Ba3Pb5O8 (I4mm)
functional: r2SCAN meta-GGA
remark: doubtful: it includes the strain energy of another functional's geometry
energy of mixing from PbO and BaO in the P4/nmm structure: 2.473 meV/atom